Calculated properties

| crystal | symmetry | case | theory | remark | smallest-magnitude principal value of the ¹⁴N hyperfine tensor [MHz] | ¹⁴N A-tensor eigenvalue of intermediate magnitude [MHz] | largest-magnitude principal value of the ¹⁴N hyperfine tensor [MHz] | core-polarization contribution to the ¹⁴N isotropic hyperfine coupling constant [MHz] |
|---|---|---|---|---|---|---|---|---|
| gallium nitride (GaN) | - | Ca–Ca defect pair (Ca_Ga–Ca_Ga), charge -1, spin 1/2, about Cs symmetry, nucleus: N with 4 Ga at 1.93 to 1.96 Å, 2.94 Å from the atom with the most spin, mean of 2 alike | DFT-HSE06 | - | 1.50 | 1.52 | 8.41 | -2.18 |
| Si2N2O | Cmc21 | F on O's site next to P on Si's site, charge +1, spin 1/2, about C1 symmetry, nucleus: N with 1 P at 1.64 Å and 2 Si at 1.76 to 1.77 Å, 1.64 Å from the atom with the most spin | DFT-HSE06 | - | 9.55 | 9.88 | 26.7 | -5.17 |
| h-BN | - | B on the N site (B_N), at the measured lattice, charge +1, spin 1/2, about C1 symmetry, nucleus: N with 3 B at 1.44 to 1.47 Å, 2.81 Å from the atom with the most spin | DFT-HSE06 | the state is in doubt | 6.29 | 6.81 | 14.0 | -1.85 |
| aluminum nitride (AlN) | - | Ag substitutional on Al (Ag_Al), charge +1, spin 3/2, about C3v symmetry, nucleus: N with 3 Al at 1.89 Å and 1 Ag at 2.13 Å, 2.13 Å from the atom with the most spin | DFT-HSE06 | - | -0.81 | -0.81 | 19.5 | -7.77 |